When Be on Ga's site in wurtzite GaN (space group P63mc) (charge 0, spin 1/2, about C3v symmetry, nucleus: Ga with 4 N at 1.95 to 1.97 Å, 5.13 Å from the atom with the most spin, mean of 3 alike) is calculated with DD-PBE0 on HSE06 geometries, the ⁶⁹Ga quadrupole coupling constant is 3.20 MHz and the atomic spin population (Voronoi partitioning) is 0.002 electrons. We ran HSE06 hybrid DFT on the Hf_Ga–O_i complex in monoclinic Ga2O3 (charge 0, spin 1/2, on the Ga site with 6 O at a mean 2.00 Å, about C1 symmetry, nucleus: Ga with 4 O at 1.83 to 1.89 Å, 2.37 Å from the atom with the most spin) (remark: this charge is never the stable one) and found that its ⁶⁹Ga quadrupole coupling constant is 26.9 MHz, its quadrupole asymmetry parameter is 0.30, its atomic spin population (Voronoi partitioning) is -0.006 electrons, its N_s↑ − N_s↓ in the atom's PAW sphere is -0.002 electrons and its p-orbital spin population in the atom's PAW sphere is -0.004 electrons.